Computed values

germanium (100) surface in the 2×1 reconstruction with one hydrogen atom bonded to each dimer atom, surface Ge atom (bonded to 3 Ge, and to In of the adsorbate; 0.1 Å above the adsorbate-free surface's top heavy atom) beside the adsorbed product of the step Ge-H* + InMe3 → Ge-InMe2* + CH4, surface coverage 0.78 nm⁻² / r²SCAN on r²SCAN+rVV10 geometries (remark: the product may have lower forms) / initial-state Bader charge of Ge (no core hole): -0.17 e / q<sub>Bader</sub>(Ge) with the core hole (hole charge included): -0.47 e